{"formula": "Ta5Pt", "sg": "Cmmm", "case": "(010) surface, 13.5 Å film", "xc": "HSE06 hybrid DFT", "calculated bandgap energy [eV]": 0.00}
{"formula": "Ta₃Cu₂Al₃(112̄0)", "sg": "No. 156", "case": "10.9 Å thin film", "xc": "HSE06 hybrid DFT", "calculated bandgap energy [eV]": 0.00}
{"formula": "TiNbMo₄Ru₂(101̄0)", "sg": "No. 166", "case": "6.4 Å thin film", "xc": "DFT (PBEsol)", "calculated bandgap energy [eV]": 0.00}
{"formula": "Sr₂Al₂O₅", "sg": "No. 46", "xc": "TPSSh", "calculated bandgap energy [eV]": 4.12}
{"formula": "PtNi₃Si₄(010)", "sg": "No. 11", "case": "6.8 Å thin film", "xc": "r²SCAN+rVV10", "calculated bandgap energy [eV]": 0.00}
{"formula": "Hf₄P₃O", "sg": "No. 65", "xc": "GAM", "calculated bandgap energy [eV]": 0.00}
{"formula": "Ta₃NbCr₈", "sg": "No. 115", "xc": "LAK", "calculated bandgap energy [eV]": 0.00}
{"formula": "Mg₃La₂Pd₂", "sg": "No. 12", "xc": "HSE06 hybrid DFT", "calculated bandgap energy [eV]": 0.00}